When a two-dimensional structure of SnPtSe4 is calculated with r2SCAN, the cell parameter a is 3.774 angstrom, the b-axis length is 6.520 angstrom, the nearest-neighbor distance averaged over all atoms is 2.554 angstrom and the thickness between the outermost atoms is 2.999 angstrom. We ran r2SCAN on Cd4Hg2SSe5 (P3m1) (-1% uniaxial strain along [0001]) and found that its cell parameter a is 4.340 angstrom, its cell length c is 20.96 angstrom, its density is 6.205 g/cm^3, its nearest-neighbor distance averaged over all atoms is 2.632 angstrom, its shortest Hg nearest-neighbour distance is 2.610 angstrom and its longest Hg–neighbour distance in the first coordination sphere is 2.683 angstrom.